First-principles data

compound, symmetry, case, theory, remark, result
Sr-alloyed rock-salt MgO containing 1 Sr in place of Mg per 16 formula units, -, "stress-free, space group Im-3m", HSE06 on r2SCAN+rVV10 geometries, not checked against measurements, calculated band-gap energy 6.17 eV
electron-impact dissociative attachment of SiClBrI2 gas forming SiClBrI and I⁻, -, -, r2SCAN-D4//ωB97X-D3(BJ), not checked against measurements, thermodynamic threshold energy at 0 K -0.20 eV
single Fe atom on unsupported 1H-phase MoS2 monolayer with a pore left by removing one Mo and its full shell of six S, -, -, rev-vdW-DF2 on r2SCAN+rVV10 geometries, the same calculation in r2SCAN+rVV10 missed its lab check; the empty opening is metastable, "−ΔE_ads at the most stable site, relative to the free atom 5.88 eV; energy change from an adatom on the pristine sheet to the most stable site -3.59 eV"
vapor-phase elimination of atomic Cl from AlCl(NH3) to give Al(NH3), -, -, B2GP-PLYP-D3(BJ)//ωB97X-D3(BJ), not checked against measurements; a structure keeps a stray imaginary mode, energy required to break the bond at T = 0 K 5.11 eV
InGaZnO4, No. 10, "nitrogen-on-oxygen substitution (N(O)), Ga and Zn ordered in rows, charge 0, spin 1/2, on the O site with 2 Ga and 2 Zn at a mean 2.03 Å, about Cs symmetry, nucleus: O with 2 Ga at 1.88 to 2.20 Å and 2 Zn at 1.97 to 1.98 Å, 2.77 Å from the atom with the most spin, mean of 2 alike", PBEsol on HSE06 geometries, -, "a_iso(¹⁷O) -12.6 MHz; axial component of the ¹⁷O hyperfine tensor, (A∥ − A_iso)/2 -7.23 MHz; ¹⁷O NQCC 2.88 MHz; N↑ − N↓ in the atom's Voronoi cell 0.042 electrons"
the second transition state in the aqueous cleavage of the Si-Ge bond of Si(GeH3)(OH)2-GeH3 (a cluster model of SiGe) by water (helped by NH3), -, "3 further explicit waters, etchant at 1 mol/L, associative path; at this point: Si-Ge breaks and H transfer", ωB97M-V/SMD//B3LYP-D4, -, Wiberg bond index of the Si–Ge bond to the leaving group 0.70; IAO charge on the central Si atom 1.28 e; net atomic charge of the leaving Ge from IAO population analysis -0.05 e
"Pca2₁ Hf0.5Zr0.5O2 with 3.12% Mg on cation sites, compensated by vacancies on 1.56% of O sites", -, "(111) film, -2% biaxial strain, one Zr16Hf15MgO63 SQS, lowest-barrier unconstrained switching path found, 32 f.u.", DFT (LDA), not checked against measurements, polarization switching barrier 27.6 meV per formula unit
gas-phase ligand exchange between IrF6 and TiCl4 to form IrClF5 and TiCl3F, -, -, transition-state theory with Eckart tunneling on ωB97M-V//ωB97X-D3(BJ), not checked against measurements; strong spin-orbit coupling is left out, common logarithm of the high-pressure limiting rate coefficient in cm³ molecule⁻¹ s⁻¹ at 100 °C -23.0; common logarithm of the high-pressure limiting rate coefficient in cm³ molecule⁻¹ s⁻¹ at 200 °C -20.9; common logarithm of the high-pressure limiting rate coefficient in cm³ molecule⁻¹ s⁻¹ at 300 °C -19.6; common logarithm of the high-pressure limiting rate coefficient in cm³ molecule⁻¹ s⁻¹ at 400 °C -18.6
"methylated amorphous SiO2 (a model of SiOCH), with 2.8 Si-CH3 and 1.4 OH per nm²", -, "reaction OH* + Hhfac → hfac* + H2O (Hhfac = hexafluoroacetylacetone (enol)), 1.45 nm² cell", rev-vdW-DF2//r2SCAN+rVV10, not checked against measurements; one patch of a glass that a learned potential made; the slab may have a lower form, energy change of reaction from isolated reactants to adsorbed products 0.11 eV; ΔEr for non-interacting reactants going to non-interacting products 0.28 eV; desorption energy of the gaseous by-product 0.17 eV
corundum-type Ga2O3, -, "tantalum-on-gallium substitution (Ta(Ga)), +2 charge state, excluding phonon scattering by free carriers, isotropic average", HSE06 (partly with r2SCAN force constants) + T-matrix and Boltzmann transport, the same calculation in r2SCAN missed its lab check on dopants that give free carriers; the defect's scattering is probably a little low, "lattice thermal conductivity at 300 K for a defect concentration of 1 × 10¹⁷ cm⁻³ 14.7 W/m-K; κph (T = 300 K, n_def = 1 × 10¹⁸ cm⁻³) 14.6 W/m-K; lattice thermal conductivity at 300 K for a defect concentration of 1 × 10¹⁹ cm⁻³ 14.3 W/m-K; κL at 300 K with 1 × 10²⁰ defects/cm³ 12.1 W/m-K; lattice thermal conductivity at 300 K for a defect concentration of 1 × 10²¹ cm⁻³ 7.07 W/m-K"
gas-phase reaction LaCp2(NEtMe) → LaCp2 + NEtMe, -, -, a collision-limit estimate on ωB97M-V//PBE0-D3(BJ), not checked against measurements, upper-limit estimate of log10(k∞ / s⁻¹) at T = 200 °C -19.0; upper-limit estimate of log10(k∞ / s⁻¹) at T = 300 °C -12.3; upper-limit estimate of log10(k∞ / s⁻¹) at T = 400 °C -7.7
amorphous In-Ga-O with In:Ga = 2:1, -, "O atom (neighbours In at 2.12 Å (which has 5 O), In at 2.19 Å (5 O), In at 2.27 Å (5 O), In at 2.45 Å (6 O); 3.26 Å from the defect) at an O vacancy (charge +1; the missing O was bonded to 4 In; nearest metals In at 2.1 Å, In at 2.2 Å, In at 2.3 Å, In at 2.7 Å and Ga at 3.6 Å)", LAK on r2SCAN geometries, not checked against measurements; a learned potential made the glass; this form is never the stable one in HSE06, one-third of the trace of the ¹⁷O hyperfine tensor -59.3 MHz; smallest-magnitude principal value of the ¹⁷O hyperfine tensor -46.0 MHz; ¹⁷O HFC tensor principal value of intermediate magnitude -46.5 MHz; ¹⁷O hyperfine principal value (largest in magnitude) -85.5 MHz
Ga-doped rutile TiO2 with 1 Ga replacing Ti and 1 interstitial H per 8 formula units, -, "most stable configuration found, fully relaxed cell, P1 symmetry, parent rutile axes a ≤ b, monodomain response at 0 K and fixed strain", r2SCAN+rVV10 with PBEsol's Born charges and ε∞, "this method missed its lab check; the cell is polar, so this may be a frozen ferroelectric's response; undoped rutile TiO2 comes out much too soft", "secant permittivity along b between ±1 MV/cm 122; induced polarization along b at 1 MV/cm (stiffer sense) 9.41 μC/cm2; Wst (1 MV/cm, E ∥ b, stiffer sense) 4.52 J/cm³; ΔPb from 0 to 1 MV/cm (E ∥ b, softer sense) 11.95 μC/cm2; energy storage density at 1 MV/cm along b, in the softer direction 5.18 J/cm³"
bare α-Al2O3(0001), -, "Si atom (bonded to 3 O of the surface) of reacted SiH2 (split into Si (on O) and 2 × H (on Al)), coverage 0.73 per nm²", r2SCAN ΔSCF on r2SCAN+rVV10 geometries, not checked against measurements; other products may be lower, Si 2p3/2 binding energy shift relative to Si bonded to 2 H in gas-phase SiH2 -1.95 eV; ΔBE_initial(Si 2p3/2) vs. Si bonded to 2 H in SiH2(g) -0.27 eV; final-state contribution to the Si 2p3/2 core-level shift relative to Si bonded to 2 H in gas-phase SiH2 -1.68 eV
H/Si(110) (H-capped everywhere but the reacting site), -, "band of the Si-H stretch of SiH bonded to three Si (one mode per cell) at the reacting site before the step SbH3(g) → SbH2* + H* (at two bonded surface atoms (bare Si and bare Si)), cell area 1.3 nm²", DFT-PBEsol, not checked against measurements, infrared band strength per cell for out-of-plane polarisation 6.1 km/mol
cyclo[CH(SiH3)CHCHCHCH] adsorbed on silicon-terminated C54-TiSi2(111), -, -, RPBE//rev-vdW-DF2, "the same calculation in rev-vdW-DF2 missed its lab check; some starts fell apart, so it may be short-lived", "Ead (negative = bound) 0.35 eV; formation energy referenced to gas-phase SiH4, CH4 and H2 7.02 eV"
bare Cu(111) surface, -, "C atom (in C6H15InN; bonded to 3 H and N; one of 2 alike) of reacted (3-dimethylaminopropyl)dimethylindium (split into C6H15InN (on Cu) and CH3 (on Cu)), surface coverage 1.14 nm⁻²", r2SCAN+rVV10, other products may be lower, minimum bond distance r_min(C–H) 1.09 angstrom; largest bonded C–H distance 1.10 angstrom; d_C-N 1.47 angstrom; height above the topmost non-hydrogen atom of the adsorbate-free surface 3.0 angstrom
the 180° domain wall on (11-20) in wurtzite Al0.583Mg0.208Zr0.208N, -, "the armchair inversion boundary, one random arrangement of 240 sites", r2SCAN+rVV10, -, "⟨d(Al)⟩ in the domain interior 1.915 angstrom; ⟨d(Mg)⟩ in the domain interior 2.070 angstrom; ⟨d(Zr)⟩ in the domain interior 2.081 angstrom; avg. Al bond length, DW region 1.912 angstrom; avg. Mg bond length, DW region 2.077 angstrom; avg. Zr bond length, DW region 2.080 angstrom"
an isolated pair of neutral Rh and Tl atoms, -, "lowest electronic state found, spin-unrestricted", scalar-relativistic ωB97M-V, unlike r2SCAN's, difference between the numbers of majority- and minority-spin electrons at 1 Å 0.00
gas-phase dissociative ionization e⁻ + InMe(NH2) → In(NH2)⁺ + CH3 + 2 e⁻, -, -, r2SCAN-D4//ωB97X-D3(BJ), not checked against measurements, thermodynamic threshold energy at 0 K 8.61 eV
reaction AsH2(g) + e⁻ → AsH⁺(g) + H(g) + 2e⁻, -, -, ωB97M-V//ωB97X-D3(BJ), not checked against measurements, thermodynamic threshold energy at 0 K 12.36 eV
bare TiN (100) substrate, -, "C atom (bonded to 3 H and Si; one of 3 alike) of intact adsorbed SiMe3(NMe2), surface coverage 0.86 nm⁻²", RPBE ΔSCF on r2SCAN+rVV10 geometries, not checked against measurements; the hole is probably overscreened in this small cell, C 1s core-level shift vs. C bound to 3 H and Si in gas-phase DMATMS after adding the work function of the adsorbate-free surface -1.44 eV
CH3CHCHC* → CH3CCHC* + H* on the Al-terminated θ-CuAl2(001) surface, -, -, r2SCAN+rVV10//rev-vdW-DF2, not checked against measurements; the surface itself rearranges, reaction energy at infinite separation of the adsorbed species 0.65 eV
AlMe3 adsorbed on bare zinc-blende ZnS(110), -, "adsorbed as the whole molecule, 0.82 per square nanometre", r2SCAN+rVV10, "this method missed its lab check; counts from the monomer, though the vapour can be largely dimers", "energy of adsorption, negative when adsorption is favorable -1.22 eV"